First-principles data

Compound	Space group	System	measured	Functional	Remark	Result
CsHSO₄	#14	-1.5% biaxial strain parallel to (100), zero out-of-plane strain	-	DFT (PBE)	-	⟨dNN⟩ 1.579 Å; minimum first-shell coordination distance d_min of O 1.033 Å; distance from O to its farthest first-shell neighbor 1.534 Å
YScAl2O6	P-3m1	-	-	SevenNet-l3i5 (machine-learned potential)	-	softest optical mode frequency at q = 0 (negative if unstable) 118.4 1/cm
In6GeS	P-6m2	-	-	DFT (PBE)	-	a 4.906 Å; c-axis length 12.23 Å; volumetric mass density 5.166 g/cc; ⟨dNN⟩ 2.756 Å; minimum first-shell coordination distance d_min of Ge 2.781 Å; distance from Ge to its farthest first-shell neighbor 2.833 Å
PbCP₂H₅I₃	#38	-	-	r2SCAN meta-GGA	-	computed bandgap 1.12 eV
LaYTe6	-	sheet	-	rSCAN	-	E_vac − EF 5.07 eV
CuAl	#123	-	CuAl (η, C2/m): density 5.31 g/cm³	DFT (PBEsol)	-	a 2.793 Å; c-axis length 3.353 Å; volumetric mass density 5.748 g/cc; ⟨dNN⟩ 2.590 Å; minimum first-shell coordination distance d_min of Al 2.590 Å; distance from Al to its farthest first-shell neighbor 2.793 Å
K2PtBr6	Fm-3m	at 2 GPa	-	DFT (PBE)	doubtful	directional harmonic mean hole mass ⟨1/mh*⟩⁻¹ 0.974 m_e
InB7N8	Cmm2	-	-	rev-vdW-DF2	-	V/N 9.8 Å^3/atom